Computed values

tetragonal Ni<sub>4</sub>PtCu<sub>15</sub> [P4/mmm] by DFT-r2SCAN → colour parameter L* 83, CIELAB a* -2, b* (CIELAB color) 2, C* value in CIELAB color space 3
KCuPd2F8 [P-1] by DFT-r2SCAN → magnetization M 0.00 μB per atom
monoclinic K<sub>3</sub>SrCm<sub>2</sub>O<sub>6</sub> [C2/m] by DFT-r2SCAN → ΔE<sub>f</sub> -2.58 eV atom⁻¹
Zr3AuP [Cmcm] by DFT-r2SCAN → absorptive part of the interband relative permittivity at 0.5 eV 46, absorptive part of the interband relative permittivity at 0.75 eV 40, absorptive part of the interband relative permittivity at 1 eV 36, absorptive part of the interband relative permittivity at 1.25 eV 34, absorptive part of the interband relative permittivity at 1.5 eV 30, absorptive part of the interband relative permittivity at 2 eV 16